Within LAK ΔSCF on r²SCAN geometries, an O atom (of a hydroxyl; neighbours Ga at 1.98 Å (which has 5 O), Ga at 2.04 Å (5 O), In at 2.44 Å (5 O); H at 1.001 Å; 1.0 Å from the defect) at interstitial H (charge -1; as a hydroxyl; nearest metals Ga at 2.4 Å, Ga at 2.5 Å, Ga at 2.5 Å, Ga at 2.8 Å and In at 2.9 Å) in a-InGaO (In:Ga = 1:1) (remark: a learned potential made the glass; it may ionize in a larger cell; metals trap two of the electrons, and in HSE06 such forms are almost never as stable as charge +1; includes a lasting rearrangement of the glass; without the cell's charged background, about 0.2 eV higher per unit of positive charge) is found to have an O 1s core-level shift (CLS) from the mean O binding energy in the pristine film of 0.94 eV. Within PBE0-D3(BJ), gaseous ZnEt2(SMe2) is found to have a total dipole moment of 2.73 D, a HOMO energy level of -6.15 eV, a calculated H-L gap of 5.79 eV, a zero-point vibrational correction of 540.0 kJ/mol, an entropy at 298 K and standard pressure of 500 J/(mol K) and a harmonic frequency of the mode with the highest IR intensity of 3015 cm⁻¹. The recoil ejection of O from the surface of α-cristobalite SiO2(101) surface with 4.9 F atoms per nm² (11.92 eV primary knock-on atom O, 1.42 Å deeper than the outermost atom, 2 O–Si bonds to the slab, directed along the normal toward vacuum, 1.63 nm² cell, 0 K, one simulation) was studied in r²SCAN molecular dynamics, where its sphere-integrated magnetic moment on the O after 4.61 fs equals 0.00 μ_B, its sphere-integrated magnetic moment on the O after 10.01 fs equals 0.00 μ_B, its sphere-integrated magnetic moment on the O after 17.61 fs equals 0.39 μ_B, its sphere-integrated magnetic moment on the O after 26.79 fs equals 1.27 μ_B, its sphere-integrated magnetic moment on the O after 41.49 fs equals 1.41 μ_B and its sphere-integrated magnetic moment on the O after 62.49 fs equals 1.49 μ_B. Within ωB97M-V/SMD//B3LYP-D4, Si-O bond breaking by H2O, with assistance from HF, in the water-solvated Si(OH)2F-OSi(OH)3 cluster model of SiO2 (associative attack at 1 molar etchant, with 3 more water molecules included explicitly) (remark: this method missed its lab check; the change with temperature is unreliable) is found to have an activation free energy at 80 °C (largest rise from the reactants or any earlier minimum) of 91.0 kJ/mol and a log10 k (Eyring, per bond, k in s⁻¹, 80 °C, 1 M etchant) of -0.6. Within r²SCAN+rVV10, the reaction O-H* + AlMe2(OiPr) → O-AlMe(OiPr)* + CH4 (first ligand exchange) on hydroxylated β-Ga2O3(010), with 5.8 terminal OH and 5.8 bridging OH per nm² (1.37 nm² cell) is found to have an interatomic distance of the newly created Al-O bond in the reaction product of 1.81 Å. Within rev-vdW-DF2, the CH3CCH adsorbate on Mo(110) is found to have a minimum adsorbate–surface C–Mo distance of 2.16 Å, a longest carbon-hydrogen bond length in the adsorbate of 1.11 Å and a longest intra-adsorbate C-C bond length of 1.52 Å. Within B2GP-PLYP-D3(BJ)//ωB97X-D3(BJ), the gas-phase dissociation Ta(SiMe3)F4 → Ta(SiMe3)F3 + F (remark: not checked against measurements) is found to have a ΔE_diss(0 K) of 6.15 eV. Within r²SCAN ΔSCF on r²SCAN+rVV10 geometries, a surface Zn atom (bonded to 3 O, and to O of the adsorbate; 2.7 Å below the adsorbate-free surface's top heavy atom) beside intact adsorbed H2O2 on clean amorphous InGaZnO4 surface (surface coverage 0.86 nm⁻²) (remark: its lab check passed, but had no case like this; one small patch, and a learned potential made the glass; at best metastable, as a reacted form is lower) is found to have a ΔEB(Zn 2p3/2) relative to the substrate line of 0.10 eV, a Zn 2p3/2 XPS shift due to initial-state effects, measured from the substrate's own peak of -0.12 eV and a final-state contribution to the Zn 2p3/2 core-level shift relative to the substrate peak of 0.22 eV. P on Hf's site in monoclinic HfO2 in P21/c (net spin 0 μB at charge +1 and 1 μB at charge 0, in a metastable form at charge 0) was studied in HISS + one-dimensional multiphonon theory with HSE06 coupling (remark: one charge is never the lowest (negative U); from an extrapolated curve; near or past the s-wave limit, so it only shows fast capture; such values missed their lab check badly, and real capture can be far faster), where its direct MPE electron capture cross section at room temperature (initial charge +1) equals 1.4e-13 cm². Al interstitial at the Lomer dislocation in Si in #227 (Burgers vector 1/2⟨110⟩, line along ⟨110⟩, glide plane (001), core structure: 5/7 ring, one defect per 15.4 Å of line) was studied in r2SCAN meta-GGA (remark: the crystal between the cell's cores is strongly sheared), where its nearest-neighbour distance of Al in the bulk, charge state +1 equals 2.48 Å and its Lowdin charge of Al, bulk defect in charge state +1 equals 0.24 e. the Ca + Rb system (two neutral atoms in free space) (lowest state found, E(AB) − E(A) − E(B)) was studied in scalar-relativistic CCSD(T) (remark: not checked against measurements), where its pair interaction energy at an interatomic distance of 0.9 Å equals 214.3 eV, its pair interaction energy at an interatomic distance of 1 Å equals 144.0 eV, its pair interaction energy at an interatomic distance of 1.1 Å equals 100.6 eV, its pair interaction energy at an interatomic distance of 1.2 Å equals 71.57 eV, its pair interaction energy at an interatomic distance of 1.3 Å equals 51.22 eV and its pair interaction energy at an interatomic distance of 1.4 Å equals 37.23 eV. Within DFT (PBEsol), copper atoms randomly occupying aluminum lattice sites in IrAl in #221 (2.8 defects per 100 lattice sites, i.e. 6% of the Al sublattice) is found to have a smallest nearest-neighbour separation between copper atoms of 2.93 Å, a smallest separation between any copper atom and its nearest aluminum neighbour of 2.93 Å, a smallest separation between any copper atom and its nearest iridium neighbour of 2.57 Å, a smallest nearest-neighbour separation between aluminum atoms of 2.96 Å, a smallest separation between any aluminum atom and its nearest iridium neighbour of 2.52 Å and a smallest nearest-neighbour separation between iridium atoms of 2.96 Å.